| compound | symmetry | method | result |
|---|---|---|---|
| ZrMnO₃ | #161 | r2SCAN | density 5.32 g/cm^3; E_compound − E_competing phases 45 meV/atom; cohesive energy (E_coh) 6.45 eV atom⁻¹ |
| CaNaSb | #216 | r2SCAN | density 3.08 g/cm^3; E_compound − E_competing phases 6 meV/atom; cohesive energy (E_coh) 2.86 eV atom⁻¹ |
| RhY | #63 | r2SCAN | density 7.57 g/cm^3; cohesive energy (E_coh) 5.59 eV atom⁻¹; total density of states (TDOS) at E_F 0.18 per eV per atom |
| WMnCu₂Te₅ | #143 | r2SCAN+rVV10 | density 7.29 g/cm^3; E_compound − E_competing phases 69 meV/atom; cohesive energy (E_coh) 3.76 eV atom⁻¹; total density of states (TDOS) at E_F 0.38 per eV per atom |
| Rh₂MgCaO₅ | #62 | r2SCAN | density 6.05 g/cm^3; E_compound − E_competing phases 31 meV/atom; cohesive energy (E_coh) 5.13 eV atom⁻¹ |
| La2Zn3P4 | Pmn21 | r2SCAN+rVV10 | density 5.39 g/cm^3; E_compound − E_competing phases 11 meV/atom; cohesive energy (E_coh) 4.06 eV atom⁻¹ |
| PtPdMn | #62 | r2SCAN | density 13.28 g/cm^3; E_compound − E_competing phases -3 meV/atom; cohesive energy (E_coh) 4.87 eV atom⁻¹; total density of states (TDOS) at E_F 0.40 per eV per atom |
| ordered Zr₂.₅Ti₀.₅N | #51 | r2SCAN | density 6.34 g/cm^3; E_compound − E_competing phases 9 meV/atom; cohesive energy (E_coh) 6.38 eV atom⁻¹; total density of states (TDOS) at E_F 0.48 per eV per atom |
| SnCo₂Sc | #139 | r2SCAN | density 7.81 g/cm^3; E_compound − E_competing phases 35 meV/atom; cohesive energy (E_coh) 4.51 eV atom⁻¹; total density of states (TDOS) at E_F 0.23 per eV per atom |
| CaRuO5 | P-1 | r2SCAN | density 3.73 g/cm^3; E_compound − E_competing phases 25 meV/atom; cohesive energy (E_coh) 4.77 eV atom⁻¹ |
| NbVTe3 | P3m1 | r2SCAN+rVV10 | density 6.96 g/cm^3; cohesive energy (E_coh) 4.34 eV atom⁻¹; total density of states (TDOS) at E_F 0.263 per eV per atom |
| Al2RuO5 | P-1 | r2SCAN | density 4.76 g/cm^3; E_compound − E_competing phases 131 meV/atom; cohesive energy (E_coh) 5.84 eV atom⁻¹ |